{"compound": "sodalite-type Ca4Al6O13", "system": "substitutional Y on the Ca site (Y_Ca), substitution level 1/8", "method": "HSE06", "remark": "doubtful: it includes the strain energy of another functional's geometry", "substitution energy [eV]": 0.85}
{"compound": "Rh4CuNiAl6", "space_group": "C2/m", "method": "HSE06", "calculated band gap [eV]": 0.00}
{"compound": "NbW3Se5Te3", "space_group": "Cm, monoclinic", "system": "neutral missing Te atom (v_Te) (site 3 of 3), 24 atoms per supercell", "method": "r2SCAN+rVV10", "average outward displacement of the defect's nearest neighbors [Å]": -0.190, "max. displacement of host atoms [Å]": 0.244}
{"compound": "MnPdTe2", "space_group": "R3m", "system": "P substituting for Te (next to 3 Mn and 1 Pd), 1 in 14", "method": "r²SCAN", "average DOS within approximately ±0.4 eV of the Fermi level [states/eV per atom]": 0.473, "spin polarisation in the vicinity of the Fermi level [%]": 22.98, "M_tot per cell [μ_B]": 25.51, "maximum local spin moment [μ_B]": 4.158}
{"compound": "Sc2CS", "space_group": "P6_3/mmc, hexagonal", "method": "r2SCAN+rVV10", "average DOS within approximately ±0.2 eV of the Fermi level [states/eV per atom]": 0.029}
{"compound": "As14In2Te19", "space_group": "P1, triclinic", "system": "middle dopant pair", "method": "rVV10", "shortest In–In distance [Å]": 4.317}
{"compound": "double perovskite LiLa2ReO6", "system": "(010) slab, 8.5 Å thick film", "method": "r²SCAN", "surface energy γ [J m⁻²]": 1.17}
{"compound": "Cd3Zn2Se3S2", "space_group": "Cm, monoclinic", "method": "r²SCAN", "electron band mass [mₑ]": 0.13}
{"compound": "Al6PAs5", "space_group": "Cm, monoclinic", "system": "(010) slab, 12.0 Å thick film", "method": "LDA", "remark": "doubtful: it includes the strain energy of another functional's geometry", "surface energy γ [J m⁻²]": 0.91}
{"compound": "Mg2RhAl4Ge2", "space_group": "C2/m, monoclinic", "system": "neutral missing Ge atom (v_Ge), 36 atoms per supercell", "method": "mBEEF", "average DOS within approximately ±0.4 eV of the Fermi level [states/eV per atom]": 0.258}
{"compound": "YNbO4", "space_group": "P2/c", "system": "(010) surface, 10.8 Å film", "method": "r²SCAN", "electron affinity (EA) [eV]": 3.64}
{"compound": "TaMnPd6", "space_group": "P4/mmm, tetragonal", "method": "PBEsol+DMFT", "largest long-lived d-shell local moment in the paramagnetic state [μ_B]": 4.159, "largest instantaneous d-shell magnetic moment [μ_B]": 4.229}
{"compound": "La2CrIr3P4", "space_group": "P-4m2", "system": "neutral La vacancy, 30-atom cell, from the pure elements", "method": "vdW-DF2", "remark": "not the ground state; doubtful: it includes the strain energy of another functional's geometry", "E_form [eV]": 3.28}
{"compound": "Sc6PtSe2", "space_group": "P-62m", "system": "neutral Pt-on-Sc antisite (4-fold site), 27-atom cell", "method": "HSE06", "average DOS within approximately ±0.4 eV of the Fermi level [states/eV per atom]": 0.588}
{"compound": "Co2AlGe2", "space_group": "C2/m, monoclinic", "method": "PBEsol", "volume per atom [Å³ per atom]": 13.2}
{"compound": "TiNiAl2", "space_group": "P3m1, trigonal", "method": "r²SCAN", "average DOS within approximately ±0.2 eV of the Fermi level [states/eV per atom]": 0.490, "⟨vF⟩ [10⁵ m/s]": 2.145}
{"compound": "HfTi4N4", "space_group": "I4/m", "method": "r2SCAN+SOC", "formation energy per atom [eV/atom]": -1.77}
{"compound": "Ti2Cr", "space_group": "I4/mmm, tetragonal", "method": "PBEsol", "calculated band gap [eV]": 0.00}
{"compound": "AgSnMnTe3", "space_group": "P2_1/m, monoclinic", "system": "(001) slab, 9.3 Å thick film", "method": "r²SCAN", "average DOS within approximately ±0.2 eV of the Fermi level [states/eV per atom]": 0.216, "spin polarisation in the vicinity of the Fermi level [%]": 93.60, "maximum local spin moment [μ_B]": 4.055}
{"compound": "Zr2TiSn2Se10", "space_group": "P3m1, trigonal", "system": "neutral Sn on the Zr site (Sn_Zr) (site 1 of 2), relative to the pure elements, supercell of 45 atoms", "method": "LDA", "remark": "doubtful: it includes the strain energy of another functional's geometry", "E_form [eV]": 3.79}
{"compound": "BaBe2ZnB2O6F2", "space_group": "P-3, trigonal", "system": "substitutional N on the O site (N_O), dopant: N, 16.7%", "method": "HSE06", "calculated maximum bandgap in the neighbourhood of the Fermi energy [eV]": 2.967, "calculated E_LUMO − E_HOMO [eV]": 2.967, "M_tot per cell [μ_B]": 1, "maximum local spin moment [μ_B]": 0.513}
{"compound": "TiVS2", "space_group": "P-31m, trigonal", "method": "WC", "remark": "doubtful: it includes the strain energy of another functional's geometry", "formation energy per atom [eV/atom]": -1.30}
{"compound": "TaAgS2", "space_group": "P6_3/mmc, hexagonal", "method": "HSE06", "calculated band gap [eV]": 0.00}
{"compound": "MgPt5Pd2", "space_group": "I4/mmm, tetragonal", "system": "(100) slab, 3.9 Å thick film", "method": "BEEF-vdW", "remark": "doubtful", "average DOS within approximately ±0.2 eV of the Fermi level [states/eV per atom]": 1.290}
{"compound": "LaNi2Ga", "space_group": "P63/mmc", "system": "(10-10) surface, 3.6 Å film", "method": "PBEsol", "surface energy γ [J m⁻²]": 1.63}
{"compound": "Ba5Pd2Au", "space_group": "Fmmm, orthorhombic", "system": "neutral missing Pd atom (v_Pd), relative to the pure elements, supercell of 32 atoms", "method": "r²SCAN", "E_form [eV]": 1.63}
{"compound": "Ti2Rh", "space_group": "I4/mmm, tetragonal", "system": "substitutional Mn on the Ti site (Mn_Ti), substitution level 1/18", "method": "PBEsol", "average DOS within approximately ±0.4 eV of the Fermi level [states/eV per atom]": 0.700, "spin polarisation in the vicinity of the Fermi level [%]": 11.54, "maximum local spin moment [μ_B]": 2.524}
{"compound": "CuGaOS", "space_group": "P21/c", "system": "(001) surface, 8.8 Å film", "method": "PBEsol", "surface energy γ [J m⁻²]": 0.69}
{"compound": "ScPt2Zn", "space_group": "I4/mmm", "system": "neutral Pt-on-Zn antisite, 32-atom cell, from the pure elements", "method": "PBEsol", "E_form [eV]": -0.16}
{"compound": "MgGa2Al2", "space_group": "I4/mmm, tetragonal", "system": "(100) slab, 6.2 Å thick film", "method": "HISS", "remark": "doubtful: it includes the strain energy of another functional's geometry", "surface energy γ [J m⁻²]": 0.88}
{"compound": "ScNbSi", "space_group": "P4/nmm, tetragonal", "system": "(100) slab, 9.6 Å thick film", "method": "MVS", "workfunction [eV]": 3.85}
{"compound": "La2TiRh4Si3", "space_group": "C222, orthorhombic", "system": "substitutional Pb on the Si site (Pb_Si) (4-fold site), substitution level 1/9", "method": "LDA", "average DOS within approximately ±0.4 eV of the Fermi level [states/eV per atom]": 0.709}